1. 4H-SiC, chlorine-boron pair (Cl(C)–B(Si)), 4H polytype, charge -1, spin 1/2, on the hexagonal site of C and the quasi-cubic site of Si, about C1 symmetry, nucleus: Cl with 2 Si at 2.14 to 2.44 Å and 1 B at 2.31 Å, part of the defect, 2.44 Å from the atom with the most spin: r2SCAN on HSE06 geometries (remark: the isotropic part lacks core polarization; in a test radical the isotropic part was over 25% off the all-electron value) isotropic hyperfine parameter A_iso of chlorine-35 40.7 MHz, anisotropic ³⁵Cl hyperfine parameter b (A∥ = a + 2b) 2.72 MHz
2. F on O's site in amorphous In-Zn oxide (In:Zn = 1:5), mean over sites: HISS (remark: a learned potential made the glass; not checked against measurements; some of its traps are shallow in r2SCAN, and may ionise in a larger cell) (-1/+1) CTL below the CBM -0.75 eV
3. interstitially incorporated O close to where an amorphous HfO2 film meets a single layer of WSe2, 0.2 Å into the monolayer WSe2 from interface 1, bonded to 1 Hf + 1 Se at charge 0, bonded to 3 Hf at charge -2: r2SCAN+rVV10 (remark: one site in one model; the defect moves or rebonds away from this site; not converged with the cell's size; its depth differs with its charge; the same calculation in HSE06 missed its lab check) effective correlation energy U_eff at charge state -1 -2.52 eV
4. hydroxylated monoclinic HfO2(-111) surface bearing 2.3 terminal OH and 2.3 bridging OH per nm², reaction O-H* + AlMeCl2 → O-AlCl2* + CH4 (first ligand exchange), 1.31 nm² supercell: r2SCAN+rVV10 zero-point energy correction to the activation barrier from the adsorbed state -0.11 eV, zero-point energy correction to the transition-state energy relative to the separated reactants -0.04 eV, ΔZPE of adsorption prior to reaction 0.07 eV, zero-point contribution to the reaction energy, with reactants and products each at infinite separation 0.04 eV